DFT results

HP-Bi$_{2}$O$_{3}$ (P31c, trigonal)
functional: HSE06 hybrid DFT
computed band gap: 2.63 eV
lab value: Bi2O3 (phase not stated): band gap = 2.8 eV (n-type electrode)